Q: What does transition-state theory on optB88-vdW//r²SCAN+rVV10 give for the reaction Mo(CO)6 → Mo(CO)5* + CO on bare amorphous HfO2 (1.19 nm² cell, gas at 10 Pa) (remark: r2SCAN+rVV10 missed its lab check on sticking probabilities; one patch of a glass that a learned potential made)?
A: The Arrhenius activation energy referenced to the adsorbed state at 250 °C is 0.88 eV, the log k (base 10, k in s⁻¹) for the surface reaction from the adsorbed state at 250 °C is 4.1, the log10 of the rate constant of the reverse reaction in s⁻¹ at 250 °C is 6.4 and the log10 of the reaction probability at 250 °C is -4.1.

Task: estimate the transition-state theory on optB88-vdW//r²SCAN+rVV10 result for the reaction C2H3O2* + NH3 → AcOH + NH2* at a full inhibitor layer of acetic acid (bound by AcOH + OH* → C2H3O2* + H2O; 0.7 per nm²) on methylated a-SiO₂ representing SiOCH, with surface densities of 2.8 nm⁻² for Si-CH₃ and 1.4 nm⁻² for OH (1.45 nm² cell, gas at 10 Pa) (remark: r2SCAN+rVV10 missed its lab check on layers' densities and losses; a higher saddle may lie on the way; one patch of a glass that a learned potential made; the slab may have a lower form).
Answer: Arrhenius activation energy referenced to the adsorbed state at 250 °C 0.53 eV, log k (base 10, k in s⁻¹) for the surface reaction from the adsorbed state at 250 °C 7.3, log10 of the rate constant of the reverse reaction in s⁻¹ at 250 °C 8.6 and log10 of the reaction probability at 250 °C -7.1

Task: estimate the transition-state theory on r²SCAN+rVV10 result for the reaction HfCl4 → HfCl3* + Cl* at a full inhibitor layer of butylamine (bound by BuNH2 → C4H10N* + ½ H2; 6.1 per nm²) on bare Cu(111) (1.48 nm² cell, gas at 10 Pa) (remark: not checked against measurements; an inhibitor lifts off the surface, over an unknown barrier; from a constrained structure, not a true saddle; includes a rearrangement of the surface; the inhibitors move aside, over an unknown barrier; the top may be a constrained point on the way into the layer; with estimated vibrations).
Answer: Arrhenius activation energy referenced to the adsorbed state at 250 °C 0.76 eV, log10(ν / s⁻¹) of the reaction out of the adsorbed state at 250 °C 12.1, log k (base 10, k in s⁻¹) for the surface reaction from the adsorbed state at 250 °C 4.7 and log10 of the reaction probability at 250 °C -10.0

Task: estimate the transition-state theory on optB88-vdW//r²SCAN+rVV10 result for the reaction Ru(tmm)(CO)3 → C7H5O3Ru* + H* (by C-H scission; Ru(tmm)(CO)3 = tricarbonyl(trimethylenemethane)ruthenium) at a full inhibitor layer of (tert-butyl)(dimethylamino)dimethylsilane (bound by SiMe2(tBu)(NMe2) → SiC8H20N* + ½ H2; 1.9 per nm²) on bare Ru(0001) (1.57 nm² cell, gas at 10 Pa) (remark: not checked against measurements; an unconfirmed saddle; the inhibitors move aside, over an unknown barrier; with estimated vibrations).
Answer: Arrhenius activation energy referenced to the adsorbed state at 250 °C 1.65 eV, log k (base 10, k in s⁻¹) for the surface reaction from the adsorbed state at 250 °C -3.5, log10 of the rate constant of the reverse reaction in s⁻¹ at 250 °C 3.5 and log10 of the reaction probability at 250 °C -14.5

Q: What does transition-state theory on rev-vdW-DF2//r²SCAN+rVV10 give for the reaction MoH2(C5H5)* + H2 → MoH3(C5H5)* + H* (with that H on an atom that held the fragment) on amorphous Al2O3 with 7.2 OH per nm², carrying the product of O-H* + MoCp2H2 → O-MoH2(C5H5)* + CpH (1.11 nm² cell, gas at 10 Pa) (remark: not checked against measurements; one patch of a glass that a learned potential made; the slab has a lower form)?
A: The Arrhenius activation energy referenced to the adsorbed state at 250 °C is 1.11 eV, the log k (base 10, k in s⁻¹) for the surface reaction from the adsorbed state at 250 °C is -0.5, the log10 of the rate constant of the reverse reaction in s⁻¹ at 250 °C is 9.5 and the log10 of forward reaction events per site per second at 250 °C, disregarding the reverse reaction is -7.9.

Task: estimate the transition-state theory on r²SCAN+rVV10 result for the reaction [C2H5S]* + Mo(CO)6 → [C2H5S]Mo(CO)5* + CO at a full inhibitor layer of ethanethiol (bound by EtSH → C2H5S* + ½ H2; 5.0 per nm²), less one molecule per cell, on bare TiN(100) (1.78 nm² cell, gas at 10 Pa) (remark: not checked against measurements; with estimated vibrations).
Answer: Arrhenius activation energy referenced to the adsorbed state at 250 °C 1.10 eV, log10(ν / s⁻¹) of the reaction out of the adsorbed state at 250 °C 13.1, log k (base 10, k in s⁻¹) for the surface reaction from the adsorbed state at 250 °C 2.5 and log10 of the reaction probability at 250 °C -9.4

Task: estimate the transition-state theory on r²SCAN+rVV10 result for the reaction MoO2Cl2 → MoO2Cl* + Cl* at a full inhibitor layer of butanethiol (bound by BuSH → C4H9S* + H*; 3.6 per nm²), less one molecule per cell, on clean (111) face of CoSi₂ exposing a Si-Co-Si triple layer (1.10 nm² cell, gas at 10 Pa) (remark: not checked against measurements; with estimated vibrations).
Answer: Arrhenius activation energy referenced to the adsorbed state at 400 °C 0.34 eV, log10(ν / s⁻¹) of the reaction out of the adsorbed state at 400 °C 13.2, log k (base 10, k in s⁻¹) for the surface reaction from the adsorbed state at 400 °C 10.7, log10 of the rate constant of the reverse reaction in s⁻¹ at 400 °C 11.8 and log10 of forward reaction events per site per second at 400 °C, disregarding the reverse reaction 4.2

Task: estimate the transition-state theory on optB88-vdW//r²SCAN+rVV10 result for the reaction C11H19O2* + H2O → Hthd + OH* at a full inhibitor layer of 2,2,6,6-tetramethyl-3,5-heptanedione (enol) (bound by Hthd + NH2* → C11H19O2* + NH3; 1.7 per nm²) on a-Si₃N₄ surface bearing 4.3 NH₂ groups and 4.3 NH groups per nm² (1.16 nm² cell, gas at 10 Pa) (remark: r2SCAN+rVV10 missed its lab check on layers' densities and losses; crowded by its periodic images; its edge-sharing tetrahedra may be unusually reactive; one patch of a glass that a learned potential made; the slab has a lower form).
Answer: Arrhenius activation energy referenced to the adsorbed state at 250 °C 0.81 eV and log k (base 10, k in s⁻¹) for the surface reaction from the adsorbed state at 250 °C 3.0

Task: estimate the transition-state theory on r²SCAN+rVV10 result for the reaction [C4H9S]* + HfCp2Me2 → Me* + [C4H9S]Hf(C5H5)2Me (HfCp2Me2 = bis(cyclopentadienyl)dimethylhafnium) at a full inhibitor layer of butanethiol (bound by BuSH → C4H9S* + ½ H2; 6.1 per nm²) on bare W(110) (1.48 nm² cell, gas at 10 Pa) (remark: not checked against measurements; from a constrained structure, not a true saddle; with estimated vibrations).
Answer: Arrhenius activation energy referenced to the adsorbed state at 250 °C 8.05 eV, log10(ν / s⁻¹) of the reaction out of the adsorbed state at 250 °C 10.0, log k (base 10, k in s⁻¹) for the surface reaction from the adsorbed state at 250 °C -67.6 and log10 of the reaction probability at 250 °C -82.2